First-principles data

| Crystal | Space group | System | Theory | Result |
|---|---|---|---|---|
| ordered Hf0.5Zr0.5WMo | #44 | - | DFT-PBEsol | density of states within about 0.2 eV of the Fermi energy 0.481 states/eV per atom |
| ordered GeZr0.5Ti0.5O3 | #123 | at 6 GPa | DFT (LDA) | theoretical energy gap 1.17 eV |